First-principles data

Q: What does r2SCAN give for PbPdSiP4O14 (P2_1/m)?
A: The distance to the next valence band is 0.00 eV.

Q: What does r2SCAN give for AgCu4As3O12 (C2/c)?
A: The elastic constant (C11) is 155 GPa, the elastic constant (C12) is 84.0 GPa, the elastic constant (C13) is 63.3 GPa, the elastic constant (C22) is 264 GPa, the elastic constant (C23) is 71.0 GPa and the elastic constant (C33) is 104 GPa.

Task: estimate the r2SCAN result for Ga2InZn2 (I4/mmm).
Answer: formation energy 0.1 eV/atom

Task: estimate the r2SCAN result for AuGd3O6 (P-1).
Answer: elastic constant (C11) 227 GPa, elastic constant (C12) 105 GPa, elastic constant (C13) 117 GPa, elastic constant (C22) 315 GPa, elastic constant (C23) 90.2 GPa and elastic constant (C33) 186 GPa

Task: estimate the r2SCAN result for ZnCu15 (P4/mmm).
Answer: mean Bader basin volume (Cu) 11.6 Å³ and mean Bader basin volume (Zn) 11.6 Å³

Q: What does r2SCAN give for SnRu2CoSc4 (R-3m)?
A: The states at Fermi level with spin-orbit coupling is 0.30 per eV per atom.

Q: What does r2SCAN give for TiInSe2 (P-6m2)?
A: The interband ε2 (3 eV) is 6.5 and the interband ε2 (5 eV) is 10.

Q: What does r2SCAN give for PdSrBa (Imma)?
A: The plasma frequency is 2.22 eV, the rms Fermi velocity is 3.77 ×10⁵ m/s, the resistivity times mean free path is 40.4 ×10⁻¹⁶ Ω m², the lowest plasma frequency is 2.07 eV, the highest plasma frequency is 2.43 eV and the resistivity times mean free path along best axis is 33.8 ×10⁻¹⁶ Ω m².